Within PET-OMat-S+D3(BJ) (machine-learned potential), a neutral Se vacancy (site 2 of 3) in a sheet of Hf2SSe3 (36-atom cell, from the pure elements) is found to have an energy of formation of 2.98 eV.
A neutral Al-on-Co antisite in Ti2CoAl (I4/mmm) (32-atom cell, from the pure elements) was studied in SevenNet-0 (machine-learned potential), where its energy of formation equals 1.32 eV.
Within SevenNet-l3i5 (machine-learned potential), a neutral Ta vacancy (site 1 of 2) in titanium tantalum niobium carbide TiTaNbC3 (P3m1) (48-atom cell, from the pure elements) is found to have an energy of formation of 5.20 eV.
Within r2SCAN+D3(BJ), a neutral Xe interstitial in strontium copper bismuth selenide SrCuBiSe3 (P-1) (36-atom cell, from the pure elements) is found to have an energy of formation of 2.10 eV.
A neutral P vacancy (site 1 of 4) in Al8P5Sb3 (Amm2) (32-atom cell, from the pure elements) was studied in r2SCAN, where its energy of formation equals 4.45 eV.
Within HSE06, a neutral As vacancy (site 1 of 4) in In6AlAs4Sb3 (R3m) (42-atom cell, from the pure elements) (remark: doubtful: it includes the strain energy of another functional's geometry) is found to have an energy of formation of 2.86 eV.
A neutral Co vacancy in gold cobalt oxide AuCoO2 (R-3m) (28-atom cell, from the pure elements) was studied in r2SCAN+rVV10, where its energy of formation equals 4.38 eV.
A neutral Ba vacancy in Ba2Pd6SiP (R-3m) (30-atom cell, from the pure elements) was studied in PBEsol, where its energy of formation equals 3.64 eV.